DFT results

Al4Pt2NiRh [Imm2, #44]
functional: r2SCAN+rVV10+SOC
theoretical Eg: 0.00 eV